Calculated properties

Within PW91, antifluorite K<sub>2</sub>S(111) surface (12.9 Å slab) is found to have an E<sub>vac</sub> − E<sub>VBM</sub> of 3.26 eV.
Within PBE+D3(BJ), a two-dimensional structure of Sn<sub>4</sub>Se<sub>3</sub>S<sub>5</sub> in Cm, No. 8 (thickness 1 layer) (remark: doubtful) is found to have an E<sub>vac</sub> − E<sub>VBM</sub> of 6.29 eV.
A two-dimensional structure of HfTiS<sub>4</sub> in P2/m, No. 10 (2L) was studied in DFT (PBE), where its E<sub>vac</sub> − E<sub>VBM</sub> equals 6.01 eV.
Within HSE06@PBE, a sheet of monoclinic InSe in C2/m (1 layer) is found to have an E<sub>vac</sub> − E<sub>VBM</sub> of 5.78 eV.
Within r2SCAN meta-GGA, SrTaNO<sub>2</sub>(010) surface in Pmc2<sub>1</sub>, No. 26 (17.2 Å slab) is found to have an E<sub>vac</sub> − E<sub>VBM</sub> of 5.71 eV.
Within DFT (PBE), a two-dimensional structure of ZrPtS<sub>2</sub>Se<sub>2</sub> in Pm, No. 6 (4L) (remark: doubtful) is found to have an E<sub>vac</sub> − E<sub>VBM</sub> of 5.12 eV.
Sc<sub>2</sub>SnO<sub>5</sub>(001) surface in Cmcm, No. 63 (10.4 Å slab) was studied in DFT-LDA, where its E<sub>vac</sub> − E<sub>VBM</sub> equals 5.68 eV.
A two-dimensional structure of hexagonal MoTe<sub>2</sub> (2L) was studied in r2SCAN+rVV10, where its E<sub>vac</sub> − E<sub>VBM</sub> equals 5.05 eV. In experiments on MoTe2 (P63/mmc), the ionisation energy is 4.9 eV ((0001) face, photoemission).
Within r2SCAN+D4, a two-dimensional structure of InS in P6<sub>3</sub>/mmc, No. 194 (3L) is found to have an E<sub>vac</sub> − E<sub>VBM</sub> of 6.24 eV.
Within PBE+D3, a two-dimensional structure of BiSbS<sub>2</sub>I<sub>2</sub> in Pmn2<sub>1</sub>, No. 31 (thickness 1 layer) is found to have an E<sub>vac</sub> − E<sub>VBM</sub> of 5.70 eV.
Within r2SCAN meta-GGA, LiCuS(101) surface in P4<sub>2</sub>/mmc, No. 131 (9.5 Å slab) is found to have an E<sub>vac</sub> − E<sub>VBM</sub> of 3.51 eV.
A two-dimensional structure of Zr<sub>2</sub>SSe<sub>3</sub> in Cm, No. 8 (thickness 1 layer) was studied in DFT-LDA, where its E<sub>vac</sub> − E<sub>VBM</sub> equals 5.94 eV.
Within DFT (PBEsol), MgZnO<sub>2</sub>(11-20) surface in R-3m, No. 166 (4.5 Å slab) is found to have an E<sub>vac</sub> − E<sub>VBM</sub> of 4.32 eV.
The (100) surface of GaAlAs2 in Pmn21 (6.1 Å film) was studied in DFT-LDA, where its E<sub>vac</sub> − E<sub>VBM</sub> equals 5.50 eV.
Within PBE+D4, B2 KCl(110) surface in Pm-3m, No. 221 (16.3 Å slab) is found to have an E<sub>vac</sub> − E<sub>VBM</sub> of 5.45 eV. Experimentally, KCl (Fm-3m) has an ionisation energy of 8.72 eV (photoelectric threshold).
Within DFT (PBE), monoclinic GaAlO<sub>3</sub>(001) surface (22.4 Å slab) is found to have an E<sub>vac</sub> − E<sub>VBM</sub> of 6.98 eV.
In<sub>3</sub>PAsSb(010) surface in Cm, No. 8 (4.4 Å slab) was studied in r2SCAN meta-GGA, where its E<sub>vac</sub> − E<sub>VBM</sub> equals 5.29 eV.
The (110) surface of Si3C2Ge in C2221 (13.6 Å film) was studied in DFT (PBEsol), where its E<sub>vac</sub> − E<sub>VBM</sub> equals 4.77 eV.
A sheet of SnGeBi4Te8 in C2/m (2 layers) was studied in HSE06@PBE, where its E<sub>vac</sub> − E<sub>VBM</sub> equals 5.03 eV.
A (11-20) slab of AlBN<sub>2</sub> (roughly 7 Å in thickness, outermost N sites occupied by As) was studied in DFT (PBE), where its E<sub>vac</sub> − E<sub>VBM</sub> equals 5.22 eV.
Within r2SCAN meta-GGA, PbMgSeTe(11-20) surface in R3m, No. 160 (6.4 Å slab) is found to have an E<sub>vac</sub> − E<sub>VBM</sub> of 4.82 eV.
Ga<sub>2</sub>NAs(11-20) surface in P3m1, No. 156 (7.3 Å slab) was studied in DFT (PBE), where its E<sub>vac</sub> − E<sub>VBM</sub> equals 4.98 eV.
The (100) surface of YTaO4 in P21 (10.3 Å film) was studied in RPBE, where its E<sub>vac</sub> − E<sub>VBM</sub> equals 6.39 eV.
The (001) surface plane of galena (PbS) in Fm-3m, No. 225 (5.9 Å slab) was studied in HSE06@PBE, where its E<sub>vac</sub> − E<sub>VBM</sub> equals 4.89 eV. In experiments on PbS (Fm-3m), the ionisation energy is 5 eV (photoemission threshold).
Within DFT-LDA, zinc-blende CdS(110) surface (6.3 Å slab) is found to have an E<sub>vac</sub> − E<sub>VBM</sub> of 6.13 eV. Experimentally, CdS (phase not stated) has an ionisation energy of 6.7 eV (single crystal, (110) face, 1x1 surface).
ZrPtGe(110) surface in F-43m, No. 216 (10.8 Å slab) was studied in r2SCAN meta-GGA, where its E<sub>vac</sub> − E<sub>VBM</sub> equals 4.06 eV.
A two-dimensional structure of 1T-SnSe<sub>2</sub> in P-3m1, No. 164 (3L) was studied in DFT (PBE), where its E<sub>vac</sub> − E<sub>VBM</sub> equals 5.70 eV.
alpha-cristobalite SiO<sub>2</sub>(100) surface (7.5 Å slab) was studied in HSE06 hybrid DFT, where its E<sub>vac</sub> − E<sub>VBM</sub> equals 9.37 eV. As measured, SiO2 (amorphous) has an ionisation energy of 9.4 eV.
Within HSEsol, the (100) surface of ZrO2 in P42/nmc (8.9 Å film) is found to have an E<sub>vac</sub> − E<sub>VBM</sub> of 6.13 eV.
The (11-20) surface of In5P4As in R3m (6.4 Å film) was studied in DFT (PBE), where its E<sub>vac</sub> − E<sub>VBM</sub> equals 5.16 eV.
PbBr<sub>2</sub>(100) surface in P4<sub>2</sub>/mnm, No. 136 (7.0 Å slab) was studied in DFT (PBEsol), where its E<sub>vac</sub> − E<sub>VBM</sub> equals 6.54 eV.
A two-dimensional structure of Bi<sub>2</sub>Te<sub>2</sub>Se in R-3m, No. 166 (3L) was studied in LAK, where its E<sub>vac</sub> − E<sub>VBM</sub> equals 4.95 eV.